Calculated properties

When a (010)-oriented surface of ordered Cd₀.₂₅Zn₀.₇₅Te (Cm) (film thickness 6.5 Å) is calculated with CHGNet 0.3.0+D3(BJ) (machine-learned potential), the specific surface energy is 0.28 J/m^2.
We ran DFT-PBEsol on I substituting for Po in ThOPo (P4/nmm) (1 in 8) and found that its cell parameter a is 4.037 Å, its unit-cell edge length c is 8.761 Å, its doped-site bond distance d_avg, averaged over the 8 nearest neighbours is 3.440 Å and its ΔV_atom/V_atom is -0.389 %.